Calculated properties

[a mean-field microkinetic model on r²SCAN+rVV10//rev-vdW-DF2 (worse than guessing on published processes)] thermal ALD growth of tungsten on the W(110) surface from sequential pulses of W((CH₃)₃CN)2(N(CH₃)₂)2 and then N₂H₄, doses: 10 Pa for 2 s then 100 Pa for 10 s, with 5 s purges (remark: this model missed its lab check; the model has no sink for the precursor's carbon, so any that stays limits growth; saturation is unsure, as dense layers rebuild the surface; no growth of W, with solid C favoured; that may be false, as this functional puts deposition too far uphill): net W growth per cycle (100 °C) = 0.00 atoms/nm², net W growth per cycle (200 °C) = 0.00 atoms/nm²